Simulation summary

Q: What does r2SCAN+rVV10 give for the reaction Si-O + H2 → Si-H + H-O of one molecule with one Si-O bond in borophosphosilicate glass (Si28B6P4O75, B:P:Si = 3:2:14) (one 1.62 Å bond screened for low product energy, nearest neighbours 4 O for the attacked Si and 1 B plus 1 Si for the leaving O, whose bond angle is 121°) (remark: the glass is a bond-switching model; other bonds change too; includes a lasting rearrangement of the glass)?
A: The ZPE correction to the energy of the unreacted molecule next to the bond (relative to the free gas and bare glass) is 0.04 eV, the zero-point energy correction to the transition-state energy relative to the free gas and the empty glass is 0.11 eV and the ZPE correction to the reaction energy (from the gas-phase molecule and pristine glass) is 0.26 eV.